Simulation summary

With PET-OMAD-S (machine-learned potential), we obtain for Sr4SeTe3 (space group Cmmm) an average volume per atom of 34.4 Å3/atom.

With DFT (PBEsol), we obtain for Cu4Zn3Al2 (10-10) (space group P-3m1) (3.6 Å thin film) a workfunction of 4.09 eV.

With HSE06 hybrid DFT, we obtain for a (100) slab of Sr2Pd2Ga (approximately 10 Å thick, indexed in the unit cell of the ordered structure) a calculated band-gap energy of 0.00 eV.

With r2SCAN meta-GGA, we obtain for Cd at the In position (site 1 of 2) in In2GaAlN4 (space group I-4) (Cd doping level: 12.5%) a net spin magnetic moment per cell of 0.998 Bohr magnetons and a highest spin magnetic moment among all atomic sites of 0.160 Bohr magnetons.

With LDA+U, we obtain for TiVO4 (010) (space group Imm2) (5.6 Å thin film) (remark: doubtful: it includes the strain energy of another functional's geometry) a surface energy per unit area of 0.87 J m-2.

Calculations on a neutral Cr interstitial in W2CrS4Se2 (space group P3m1) (pure-element reservoirs, 36-atom supercell) with r2SCAN meta-GGA (remark: doubtful: it includes the strain energy of another functional's geometry) yield a formation energy E_f of 0.91 eV.

Calculations on Ca3Ni2Ga3 (010) (space group C2/m) (10.2 Å thin film) with r2SCAN+rVV10 (remark: doubtful) yield a DOS near EF (about ±0.2 eV) of 0.483 states/eV per atom.

Calculations on As at the Se position (site 2 of 3) in Cd6S2Se3Te (space group Cm) (1 out of 9) with r2SCAN meta-GGA yield a cell length a of 16.04 angstrom, a length of lattice vector b of 4.275 angstrom, a c-axis lattice parameter of 10.38 angstrom, an average distance from the impurity site to the 4 nearest atoms of 2.581 angstrom and a change in cell volume per atom of -0.230 %.

Calculations on CsHSe (space group P21/m) with DFT-LDA (remark: doubtful: it includes the strain energy of another functional's geometry) yield a ΔEf of -0.73 eV/atom. When CsHSe (Pm-3m) is measured, the formation enthalpy is -36.7 kcal/mol (298 K).

Calculations on Au at the Al position in gamma′-trinickel aluminide (space group Pm-3m) (1 out of 8) with MN15-L yield a DOS near EF (about ±0.4 eV) of 0.794 states/eV per atom, a spin polarisation near the Fermi level of -63.35 % and a highest spin magnetic moment among all atomic sites of 0.427 Bohr magnetons.

With HSE06 hybrid DFT, we obtain for Hf substituting for Y in B2 YIn (space group Pm-3m) (1 in 16) (remark: doubtful: it includes the strain energy of another functional's geometry) a substitutional energy of 1.49 eV.

With r2SCAN+SOC, we obtain for Mg2La2Sb2N (001) (space group I4/mmm) (8.0 Å thin film) (remark: doubtful: it includes the strain energy of another functional's geometry) a surface energy per unit area of 0.44 J m-2.

With MACE-MPA-0 (machine-learned potential), we obtain for a neutral N vacancy (site 1 of 4) in ordered Ga0.75Al0.25N (space group Fmm2) (pure-element reservoirs, 32-atom supercell) a formation energy E_f of 3.77 eV.

Calculations on strontium phosphide (10-10) (space group P-3m1) (8.8 Å thin film) with HSE06 hybrid DFT yield a VBM depth below vacuum of 3.66 eV.

Calculations on Hf at the Ti position in TiNbCo6 (space group Fm-3m) (1 out of 4) with rev-vdW-DF2 yield a DOS near EF (about ±0.4 eV) of 1.218 states/eV per atom.

Calculations on Sc2Ni2Zn (space group Immm) with DFT (PBEsol) yield an average volume per atom of 15.3 Å3/atom.